Task: estimate the DFT (r2SCAN) result for an O atom (bonded to 4 Ga; to 3 Ga without the defect; 3.19 Å from the defect) at an O vacancy (charge 0; the missing O was bonded to 3 Ga; nearest metals Ga at 1.6 Å, Ga at 1.7 Å, Zn at 3.4 Å, Zn at 3.4 Å and Ga at 3.5 Å) in amorphous Ga-Zn-O with Ga:Zn = 2:1 (remark: such values missed their lab check; a learned potential made the glass; includes a lasting rearrangement of the glass).
Answer: C_Q(¹⁷O) -1.79 MHz and η_Q 0.86

Q: What does CCSD(T)//ωB97X-D3(BJ) give for the gas-phase dissociative ionization e⁻ + AuMe3(PMe3) → AuMe2(PMe3) + CH3⁺ + 2 e⁻ (remark: not checked against measurements)?
A: The thermochemical threshold E_th(0 K) is 12.30 eV.

Task: estimate the r²SCAN+rVV10 result for the etch step (*Si)3SiCl + Br(g) → (*Si)2SiBrCl + *Si• (Br• breaking the Si-Si back bond) on Si(111) whose top-layer Si atoms each carry one Cl (periodic surface cell, 1.15 nm² in area) (remark: this method missed its lab check on barriers; semilocal DFT tends to lower or remove radicals' barriers).
Answer: reaction barrier with respect to the adsorbed reactant 0.98 eV and transition-state energy relative to the final state, E_TS − E_FS 0.41 eV

Q: What does DFT (r2SCAN) give for a Zn atom (bonded to 4 O; 3.61 Å from the defect) (the lower in coupling of 2 such) at an O vacancy holding two H (charge +2; as one H on metal and a hydroxyl; the missing O was bonded to 3 In and 1 Zn; nearest metals In at 2.1 Å, In at 2.2 Å, Zn at 2.7 Å, In at 2.7 Å and Zn at 2.9 Å) in amorphous oxide with a metal composition of In:Ga:Zn = 3:1:1 (remark: such values missed their lab check; a learned potential made the glass)?
A: The ⁶⁷Zn NMR quadrupolar coupling parameter C_Q is -32.3 MHz and the η_Q is 0.00.

Q: What does r²SCAN+rVV10 give for the band of the O-H stretch of hydrogen-bonded OH bonded to Ga and In (one mode per cell) at the reacting site before the step O-H* + O-AlCl2* → (O)2AlCl* + HCl (earlier: AlCl3 monomer binds at O-H and loses Cl as HCl) on a-InGaZnO4 terminated by OH at an areal density of 6.9 nm⁻² (computational cell 1.2 nm² in area) (remark: one small patch, and a learned potential made the glass; other bonds also changed, which the equation doesn't show)?
A: The d_avg of the bonds involved in the stretching mode is 0.984 angstrom, the bond-projected interatomic force constant in Cartesian coordinates is 39.3 eV/Å² and the H···O hydrogen-bond length is 1.77 angstrom.

Q: What does LAK on r²SCAN geometries give for an O atom (bonded to 2 Ga and 1 Zn; 2.71 Å from the defect) at interstitial H (charge -1; as H on metal; nearest metals Ga at 1.8 Å, In at 1.9 Å, Ga at 3.1 Å, Ga at 3.3 Å and Ga at 3.3 Å) in amorphous oxide with a metal composition of In:Ga:Zn = 1:3:2 (remark: such values missed their lab check; a learned potential made the glass; usually not the lowest form at this charge; includes a lasting rearrangement of the glass; the sign means little, as η is near 1)?
A: The C_Q(¹⁷O) is -3.71 MHz.

Q: What does r²SCAN on HSE06 geometries give for Al on B's site next to Si on B's site in h-BN (space group P63/mmc) (at the measured lattice, charge 0, spin 1/2, about C1 symmetry, nucleus: Al with 4 N at 1.75 to 2.07 Å, part of the defect, 2.78 Å from the atom with the most spin)?
A: The aluminum-27 nuclear quadrupole coupling eQV_zz/h is 17.7 MHz and the Voronoi spin population of the atom is 0.002 electrons.

Task: estimate the PBEsol on r²SCAN+rVV10 geometries result for Si(Hf) substitutional point defect at the 180° domain wall with (010) wall plane in FE orthorhombic Pca2_1 Hf0.5Zr0.5O2 (tetragonal pattern kept, polar layers in register, cations ordered in planes alternating along c, -1% biaxial strain across the polar axis, charge 0, defect at (0, 0, 0) of the non-polar parent cell, one defect per 53 Å² of wall) (remark: not checked against measurements; the wall slides freely from some places; the wall is held partway through a step, so it depends on the defects' spacing).
Answer: defect–wall interaction energy, with attraction counted as positive 0.811 eV

Task: estimate the RPBE on r²SCAN+rVV10 geometries result for the short-circuited Rh(111)/Pca2_1-ZrO2(001)/Rh(111) heterostructure (t_FE = 8 cation layers, Rh (fcc) strained to the FE, abrupt interfaces, single domain, P referenced to Fm-3m fluorite) (remark: not checked against measurements).
Answer: out-of-plane electric field E_film (negative if opposed to the polarization P) 3.7 MV/cm

Task: estimate the r²SCAN+rVV10//rev-vdW-DF2 result for the reaction Ni(EtCp)* → Ni* + (EtCp)* on Al-terminated NiAl(100) (remark: this method puts whole depositions too far uphill).
Answer: reaction energy for separately adsorbed reactants and products 0.27 eV

Task: estimate the r²SCAN on HSE06 geometries result for a molybdenum dopant on a tin site (Mo_Sn) in rutile tin(IV) oxide (space group #136) (charge 0, spin 1, about C2h symmetry, nucleus: Mo with 6 O at 2.01 to 2.06 Å, part of the defect and with the most spin).
Answer: Voronoi spin population of the atom 1.588 electrons

Q: What does RPBE//rev-vdW-DF2 give for the reaction Ru(dmbd)(CO)3* → Ru(CH3C(CH2)C(CH2)CH2)(CO)3* + H* on Ru(10-15) precovered with 5.9 O per nm² (1.69 nm² cell, dmbd: 2,3-dimethylbutadiene) (remark: the barrier may be too high, as the path starts above the reactants' lowest state; the layer rearranges into a higher form than its reference, and a lower one may exist; the search may have missed a lower arrangement of the layer)?
A: The energy barrier for the surface reaction from the adsorbed initial state is 1.48 eV and the transition-state level on the energy profile, with the gas-phase reactant as zero is 1.24 eV.

Q: What does hybrid DFT (HSE06) give for a pair made of a boron dopant on a carbon site and a vanadium dopant on a silicon site in 4H-carborundum (4H polytype, charge -1, spin 1/2, on the quasi-cubic site of C and the quasi-cubic site of Si, about Cs symmetry, nucleus: C with 3 Si at 1.85 to 1.86 Å and 1 V at 1.97 Å, 1.97 Å from the atom with the most spin, mean of 2 alike) (remark: a mean over unlike nuclei or directions; sensitive to the k-mesh)?
A: The ¹³C hyperfine A-tensor eigenvalue closest to zero is -15.6 MHz, the ¹³C hyperfine tensor eigenvalue with the second-largest absolute value is -17.2 MHz, the largest-magnitude principal component of the carbon-13 HFC tensor is -18.7 MHz and the part of the ¹³C hyperfine constant a_iso due to core-electron spin polarization is 2.83 MHz.

Q: What does r²SCAN+rVV10 give for a niobium dopant on a germanium site (Nb_Ge) in alpha-germanium(II) selenide?
A: The distance between Nb and its nearest neighbor Se in the +2 charge state is 2.63 angstrom, the off-centre displacement of the Nb atom at charge +2 is 0.56 angstrom, the distance between Nb and its nearest neighbor Se in the +1 charge state is 2.60 angstrom, the off-centre displacement of the Nb atom at charge +1 is 0.57 angstrom, the distance between Nb and its nearest neighbor Se in the 0 charge state is 2.64 angstrom and the off-centre displacement of the Nb atom at charge 0 is 0.83 angstrom.

Q: What does HSE06 on r²SCAN geometries (VASP) give for substitutional Sc solute on the Cd site at the (0001) deformation fault (I2) in cadmium(II) selenide (CdSe) (space group #186) (q = +1, with respect to the same defect in the bulk on the polar fault's low-energy side) (remark: not checked against measurements; uncertain by about 0.01 eV from the potential step across the fault)?
A: The site energy at 0.4 Å from the fault center toward the cation face (cubic stacking) is 0.054 eV and the segregation energy E_seg (negative if favorable) in locally cubic stacking, 3.1 Å from the fault center on the anion-face side is 0.016 eV.

Task: estimate the r²SCAN on r²SCAN+rVV10 geometries result for an I atom (bonded to Si) of intact adsorbed SiH2I2 on Si0.5Ge0.5(100)-p(2×2) (clean, asymmetric-dimer model) (coverage = 0.82/nm2) (remark: one random arrangement of the alloy; at best metastable, as a reacted form is lower; less sure, as electrons probably drifted into a level that the hole pulls down).
Answer: atoms-in-molecules (AIM) charge on I with the core vacancy present and its charge counted 0.10 e and screening electrons gained by the adsorbate with the core hole (Bader count, which overstates charge transfer) 0.31